crystal, symmetry, case, theory, remark, initial-state O 1s core-level binding energy shift relative to the pristine crystal for an atom 1.8 Å from the defect center [eV], initial-state O 1s core-level binding energy shift relative to the pristine crystal for an atom 2.0 Å from the defect center [eV], initial-state O 1s core-level binding energy shift relative to the pristine crystal for an atom 2.1 Å from the defect center [eV], initial-state O 1s core-level binding energy shift relative to the pristine crystal for an atom 2.5 Å from the defect center [eV], initial-state O 1s core-level binding energy shift relative to the pristine crystal for an atom 2.7 Å from the defect center [eV], initial-state O 1s core-level binding energy shift relative to the pristine crystal for an atom 3.1 Å from the defect center [eV]
monoclinic HfO2, P21/c, "Sn on Hf's site next to a vacancy of O, charge +2, on the O site with 3 Hf at 2.04 to 2.14 Å", DFT (r2SCAN), such values missed their lab check, 1.10, 0.82, 0.77, 0.38, 0.64, 0.42